Computed values

Compound & Case & Method & Remark & Mean surface M–(μ_2-OH) distance [Å] & Average q_Bader of surface OH bound to 2 cations [e] \\
\hline
substrate-free cubic CeO2 film (Fm-3m fluorite phase, (100) orientation, 6 cation layers) & surface loading of 1 HCl for every 29 Å² of each face & r2SCAN+rVV10 & not checked against measurements & 2.30 & -0.62 \\